DFT results

We ran r2SCAN+rVV10 on Cs6O3Te2 [Pm-3m, no. 221] and found that its bulk modulus is 21 GPa. We ran r2SCAN on Sc2Se3Si2Te3 [P1, no. 1] and found that its shear modulus is 13 GPa and its Young's modulus is 31 GPa. We ran r2SCAN+rVV10 on NiMnF8 [Imm2] and found that its bulk modulus is 62 GPa. We ran r2SCAN+rVV10 on the Se4SrTa2(010) surface [Pbcm, no. 57] and found that its surface energy is 0.87 J/m2. We ran r2SCAN+rVV10 on Rb3Mg2BrCl6 [I4/mmm] and found that its volume is 27.3 Å³/atom. When the Ge4Lu7O20Tl(20-1) surface [P1, no. 1] is calculated with r2SCAN, the surface energy is 0.78 J/m2. We ran r2SCAN on AuP31Si8Sn8Zn16 [P1, no. 1] and found that its density is 4.21 g/cm³, its energy above competing phases is 33 meV/atom and its cohesive energy is 3.36 eV/atom. When K6MgTa2(PO4)6 [P-3] is calculated with HSE06, the computed band gap is 5.28 eV. We ran r2SCAN on the As2CaNi(001) surface [Cmcm, no. 63] (nonmagnetic calculation) and found that its surface energy is 0.59 J/m2. When Bi2Hf4P3 [P6_3/mmc, no. 194] is calculated with r2SCAN+D4, the formation energy is -0.89 eV/atom. We ran r2SCAN+rVV10 on CsHf12In3Bi3 [C2/m] and found that its mean surface energy of the equilibrium shape is 0.41 J/m², its share of the equilibrium shape on its main form of face is 81 %, its flatness of the equilibrium shape is 7.96, its elongation of the equilibrium shape is 1.02 and its sphericity of the equilibrium shape is 0.48. We ran r2SCAN on Mg2N9Zr6 [Cmc2_1, no. 36] and found that its shear modulus is 120 GPa and its Young's modulus is 303 GPa. When GeTh [P6_3/mmc, no. 194] is calculated with r2SCAN, the bulk modulus is 89 GPa. We ran r2SCAN on TiN [P63/mmc] and found that its formation energy is -1.87 eV/atom. Measurements on TiN (face-centred cubic, Fm-3m) find a formation enthalpy of -336.6 kJ/mol (298 K). We ran r2SCAN on LiMnCoSn [F-43m] and found that its volume is 14.3 Å³/atom. We ran r2SCAN on Bi2CdTi2W4 [I4/mmm, no. 139] and found that its net magnetic moment is 0.00 μB/atom. We ran r2SCAN on S9V5 [P-1, no. 2] and found that its volume is 17.9 Å³/atom. When the (331) surface of Hf2ReRh [Fm-3m] is calculated with r2SCAN, the work function is 4.10 eV. When Zr8Al5N4 [P63/m] is calculated with r2SCAN, the bulk modulus is 153 GPa. When Cs2TeBrClF4 [P-1] is calculated with r2SCAN, the electronic permittivity by r2SCAN is 2.53. When the Mo3O12Rh2(01-12) surface [R-3, no. 148] (on: cation) is calculated with r2SCAN, the adsorption energy of H2O on a metal or metalloid ion is -1.74 eV, the adsorption energy of NH3 on a metal or metalloid ion is -2.38 eV and the adsorption energy of H2O on a metal or metalloid ion less that of NH3 is 0.64 eV. We ran r2SCAN+U+rVV10 on FeN2O6 [P2_1/c, no. 14] and found that its density is 3.04 g/cm³ and its energy above competing phases is 16 meV/atom. We ran HSE06 on La4O4Se4Ti [C2/m, no. 12] and found that its computed least direct gap is 1.51 eV, its computed band gap with spin-orbit coupling is 1.42 eV, its density is 5.72 g/cm³ and its energy above competing phases is 17 meV/atom. We ran r2SCAN on AlLa4O20Ta4TiTl [P2_1, no. 4] and found that its density is 7.43 g/cm³, its energy above competing phases is 54 meV/atom and its cohesive energy is 7.00 eV/atom.